Calculations on Tl₄ICl₃ (No. 65) with r2SCAN+rVV10 yield a ⟨q_Bader⟩(Tl) of 0.69 e, a ⟨q_Bader⟩(I) of -0.56 e and a ⟨q_Bader⟩(Cl) of -0.73 e. With r2SCAN+rVV10, we obtain for C₁₄H₁₀ClNO₃S (No. 2) a Bader volume averaged over C sites of 10.2 Å³, a Bader volume averaged over H sites of 6.4 Å³, a Bader volume averaged over O sites of 18.9 Å³, a Bader volume averaged over N sites of 11.2 Å³, a Bader volume averaged over S sites of 5.9 Å³ and a Bader volume averaged over Cl sites of 29.2 Å³. With r2SCAN, we obtain for Ag₂ZrF₇ (No. 15) a n(Ag 4d) per atom summed over filled states of 9.6, a band center ε_4d − E_VBM of occupied Ag states of -1.55 eV, a n(Zr 4d) per atom summed over filled states of 1.5, a band center ε_4d − E_VBM of occupied Zr states of -4.69 eV, a n(F 2p) per atom summed over filled states of 5.6 and a band center ε_2p − E_VBM of occupied F states of -3.57 eV. Calculations on C5H13KN2O9P2 (P-1) with r2SCAN+rVV10 yield a linear pressure coefficient of Eg of 43.2 meV/GPa, a calculated band gap volume deformation potential of -1.11 eV, a calculated change in the smallest direct energy gap per unit volumetric strain of -1.07 eV and a bulk modulus of elasticity of 25.8 GPa. With r2SCAN+rVV10, we obtain for C₆H₈Cl₂F₃N₃ (No. 63) a n(Cl 3p) per atom summed over filled states of 5.7, a band center ε_3p − E_VBM of occupied Cl states of -2.31 eV, a n(F 2p) per atom summed over filled states of 5.0 and a band center ε_2p − E_VBM of occupied F states of -7.23 eV. Calculations on BiCrO3 (C2/c) with r2SCAN+U yield an EFG tensor eigenvalue Vzz for Bi of -34.1 ×10²¹ V/m², an EFG asymmetry parameter η at the Bi site of 0.14, a magnitude of CQ(Bi) of 348 MHz and a Bi NQR frequency ν_NQR (highest line) of 58.0 MHz. Calculations on LaCoIr (No. 12) with r2SCAN yield a modulus of rigidity (G) of 38.4 GPa, an elastic modulus of 105 GPa, a Poisson's coefficient ν of 0.36, a D_calc of 11.9 g/cc, a bulk modulus of elasticity of 126 GPa and a universal anisotropic index of 0.75. Calculations on RaAg₂SnS₄ (No. 23) with r2SCAN+rVV10 yield an E_form of -0.91 eV/atom. Calculations on Hf2MnCoIr2Al2 (P-4m2) with r2SCAN yield an atomic volume of 15.3 Å3/atom. With r2SCAN+U, we obtain for RbCeScCl6 (C2/c) a n(Sc 3d) per atom summed over filled states of 1.5, a band center ε_3d − E_VBM of occupied Sc states of -3.71 eV, a n(Cl 3p) per atom summed over filled states of 5.5 and a band center ε_3p − E_VBM of occupied Cl states of -5.51 eV. With r2SCAN, we obtain for KNaSeO4 (I-4) a Bader volume averaged over K sites of 22.0 Å³, a Bader volume averaged over Na sites of 9.5 Å³, a Bader volume averaged over Se sites of 8.6 Å³ and a Bader volume averaged over O sites of 20.6 Å³. Calculations on RbCuRhCl₆ (No. 5) with r2SCAN+rVV10 yield an E_form of -1.17 eV/atom.